DFT results

Co (cobalt) in Fm-3m, no. 225, Ag solute atom at the (111) surface, unreconstructed stepped (332) surface, 11.3 Å wide terraces, close-packed B steps with triangular microfacets, decorated with one Ag adatom every 7.3 Å along the edge by r2SCAN+rVV10 on rescaled PBEsol geometries → atomic magnetic moment of silver 0.0 μB